Sr3FeScO6 [R-3c] / r²SCAN+U / gap slope with pressure -12.6 meV/GPa / calculated gap slope with log volume 1.47 eV / calculated least direct gap slope with log volume 1.42 eV / log moment slope with log volume 0.02 / hydrostatic bulk modulus 117 GPa
ordered Hf$_{0.5}$Zr$_{0.5}$Au$_3$ [#25] / r2SCAN meta-GGA / nearest neighbours (Au–Au) 2.85 Å / nearest neighbours (Hf–Au) 2.88 Å / nearest neighbours (Zr–Au) 2.88 Å
RbBeCrS$_3$ [#63] / HSE06 hybrid DFT / calculated least direct gap 2.41 eV
YPd2Al2 [I4/mmm] / r2SCAN meta-GGA / interband ε2 (0.5 eV) 78 / interband ε2 (0.75 eV) 47 / interband ε2 (1 eV) 32 / interband ε2 (1.25 eV) 25 / interband ε2 (1.5 eV) 16 / interband ε2 (2 eV) 6.6
K$_2$ZrGe$_2$O$_6$ [#12] / HSE06 hybrid DFT / calculated least direct gap 4.99 eV / calculated band gap with spin-orbit coupling 4.81 eV
LiBaCeBr6 [P-31c] / r²SCAN+U / quadrupole coupling size (Ba) 5.60 MHz / highest NQR line (Ba) 2.80 MHz / field gradient Vzz (Br) -7.25 ×10²¹ V/m² / field gradient's asymmetry (Br) 0.82 / quadrupole coupling size (Br) 54.1 MHz / highest NQR line (Br) 30.0 MHz
LiGdMnO$_3$ [#63] / HSE06 hybrid DFT / sizes of the largest moments within atomic spheres (Gd) 6.84 μB / sizes of the largest moments within atomic spheres (Mn) 4.39 μB
Zn$_4$B$_6$O$_{12}$Se [#217] / r²SCAN shifted to the HSE06 gap / onset of direct absorption at 10 per μm 6.71 eV / direct absorption at 589 nm 0.00 per μm / efficiency of an ideal solar cell 0.5 μm thick by direct absorption 0.0 %
LaHfAu$_2$Ga$_2$ [#187] / r2SCAN meta-GGA / mean Bader basin volume (La) 23.3 Å³ / mean Bader basin volume (Hf) 14.5 Å³ / mean Bader basin volume (Au) 25.6 Å³ / mean Bader basin volume (Ga) 18.3 Å³
RbGeH [P21/m] / r²SCAN+rVV10 / energy of formation -0.23 eV per atom
SrY$_{12}$Ni$_6$ [#204] / r2SCAN meta-GGA / plasma frequency 0.92 eV / rms Fermi velocity 1.56 ×10⁵ m/s / resistivity times mean free path 93.7 ×10⁻¹⁶ Ω m²
CaAlSiN$_3$ [#4] / r2SCAN meta-GGA / quadrupole coupling size (Al) 3.49 MHz / highest NQR line (Al) 0.928 MHz / field gradient Vzz (Si) -1.87 ×10²¹ V/m² / field gradient's asymmetry (Si) 0.38
La$_2$NiCu$_3$Ga$_4$ [#115] / r2SCAN meta-GGA / reflectance (450 nm) 50 % / reflectance (550 nm) 56 % / reflectance (633 nm) 56 % / reflectance (650 nm) 57 %
SrAlON [#29] / r2SCAN meta-GGA / hole mass (along a) 1.3 m_e / hole mass (along b) 2.1 m_e / hole mass (along c) 6.8 m_e
Li4PTe [P-1] / r2SCAN meta-GGA / energy above hull 53 meV/atom / cohesive energy 2.91 eV/atom / density 2.60 g/cm³ / formation energy with spin-orbit coupling -0.910 eV/atom
YMgPt2Al2 [P-3m1] / r2SCAN meta-GGA / absorption of a small sphere in water (400 to 700 nm) 25 μm²/μm³ / absorption of a small sphere in water (700 to 1350 nm) 5.2 μm²/μm³